Calculated properties

Co2Ti2SiGe in P-6m2
functional: PET-OMat-S (machine-learned potential)
lowest optical phonon at the zone centre (negative if imaginary): -62.90 cm⁻¹